Calculated properties

With r2SCAN, we obtain for Hg at the Σ7 (321)[-111] symmetric tilt grain boundary in fcc Al (substituting on the most open Al site, one solute atom per 1.19 nm²) (remark: this method missed its lab check) an E_seg vs. substitutional solute in bulk Al (E_seg < 0: segregation favored) of -0.47 eV.